First-principles data

the first TS in the Si-O bond-breaking reaction of NH2O⁻(aq) with the SiO2 model cluster Si(OSiH3)2F-OSiH3 (3 further explicit waters, etchant at 1 mol/L, associative path; at this point: Si-O forms and H transfer) was studied in ωB97M-V/SMD//B3LYP-D4, where its Wiberg index of the scissile Si–O bond to the leaving group equals 0.73, its intrinsic atomic orbital partial charge on the central silicon atom equals 1.96 e, its q_IAO(leaving O) equals -1.01 e and its Wiberg index for the partially formed Si-O bond equals 0.19.
the first intermediate in HF-induced Si–O bond rupture in water for a Si(OH)3–OSiH3 cluster representing SiO2 (2 further explicit waters, etchant at 1 mol/L, associative path; at this point: adduct) was studied in ωB97M-V/SMD//B3LYP-D4, where its Wiberg index of the scissile Si–O bond to the leaving group equals 0.48, its intrinsic atomic orbital partial charge on the central silicon atom equals 1.91 e, its q_IAO(leaving O) equals -0.97 e and its WBI(Si–F, new bond) equals 0.49.
Within ωB97M-V/SMD//B3LYP-D4, the first transition state in the aqueous cleavage of the Si-O bond of Si(OH)F2-OSiH3 (a cluster model of SiO2) by acetic acid (3 further explicit waters, etchant at 1 mol/L, associative path; at this point: Si-O forms) is found to have a Wiberg index of the scissile Si–O bond to the leaving group of 0.73, an intrinsic atomic orbital partial charge on the central silicon atom of 2.00 e, a q_IAO(leaving O) of -1.02 e and a Wiberg index for the partially formed Si-O bond of 0.25.
Within ωB97M-V/SMD//B3LYP-D4, the fifth intermediate in the aqueous cleavage of the Si-O bond of SiF3-OSi(NH2)3 (a cluster model of silicon oxynitride) by water (helped by H3PO4) (3 further explicit waters, etchant at 1 mol/L, associative path; at this point: adduct) is found to have a Wiberg index of the scissile Si–O bond to the leaving group of 0.30, an intrinsic atomic orbital partial charge on the central silicon atom of 1.95 e and a q_IAO(leaving O) of -0.85 e.
the first transition state in the aqueous cleavage of the Si-O bond of Si(OSiH3)(OH)F-OSiH3 (a cluster model of SiO2) by F⁻ (3 further explicit waters, etchant at 1 mol/L, associative path; at this point: Si-F forms) was studied in ωB97M-V/SMD//B3LYP-D4, where its Wiberg index of the scissile Si–O bond to the leaving group equals 0.72, its intrinsic atomic orbital partial charge on the central silicon atom equals 1.96 e, its q_IAO(leaving O) equals -1.02 e and its Wiberg index for the partially formed Si-F bond equals 0.15.
the first transition state in the aqueous cleavage of the Si-O bond of Si(CH3)3-OSi(OH)3 (a cluster model of a silylated oxide or low-k film) by HO2⁻ (keeping its O-O bond) (3 further explicit waters, etchant at 1 mol/L, associative path; at this point: Si-O forms) was studied in ωB97M-V/SMD//B3LYP-D4, where its Wiberg index of the scissile Si–O bond to the leaving group equals 0.56, its intrinsic atomic orbital partial charge on the central silicon atom equals 1.52 e, its q_IAO(leaving O) equals -1.03 e and its Wiberg index for the partially formed Si-O bond equals 0.21.
the transition state in the aqueous cleavage of the Si-O bond of Si(CH3)2(OH)-OH (a cluster model of a low-k organosilicate) by H3PO4 (3 further explicit waters, etchant at 1 mol/L, direct path with no adduct; at this point: Si-O forms, Si-O breaks and 2 H transfers) was studied in ωB97M-V/SMD//B3LYP-D4, where its Wiberg index of the scissile Si–O bond to the leaving group equals 0.49, its intrinsic atomic orbital partial charge on the central silicon atom equals 1.68 e, its q_IAO(leaving O) equals -0.71 e and its Wiberg index for the partially formed Si-O bond equals 0.16.
the intermediate species in Si–O bond rupture via F⁻ attack on Si(OH)F2-OSiH3 (a molecular model of SiO2) in aqueous medium (1 further explicit water, etchant at 1 mol/L, associative path; at this point: adduct) was studied in ωB97M-V/SMD//B3LYP-D4, where its Wiberg index of the scissile Si–O bond to the leaving group equals 0.65, its intrinsic atomic orbital partial charge on the central silicon atom equals 2.00 e and its q_IAO(leaving O) equals -1.01 e.